Computed values

a C3 Hf2 Zr1(10$\bar{1}$0) slab [P$\bar{3}$m1] (8.5 Å film) was studied in SevenNet-0 (machine-learned potential), where its E$_{surf}$ equals 3.63 J m⁻².
The (11-20) surface of Zn2SSe [R3m] (7.9 Å film) was studied in DFT (PBE), where its E$_{surf}$ equals 0.32 J m⁻².